Simulation summary

Calculations on the (112) facet of HfPt5Sn intermetallic (P4/mmm, tetragonal) with LDA yield a surface energy of 1.86 J m-2.